First-principles data

HISS predicts that a vacancy of Ge next to interstitial H in zinc-blende SiGe in F-43m (an ordered alloy, net spin 0 μB at charge -1 and 1 μB at charge -2) (remark: the same atoms are lower as another defect; the spin is unsure; a lower electronic state was found; such barriers missed their lab check, and real ones can be far lower) has a height of the crossing point above the initial-state minimum in the configuration coordinate diagram, electron capture at q = -1 of 0.00 eV and a Marcus-theory energy barrier to electron capture, initial charge -1 of 0.00 eV.
PBEsol on r²SCAN geometries predicts that Sb on W's site in amorphous Ni55W45 (mean over sites) (remark: not checked against measurements; a learned potential made the glass; only 1 site gave a value) has a ΔE_sub, reference: bulk Sb, bulk W of 0.53 eV.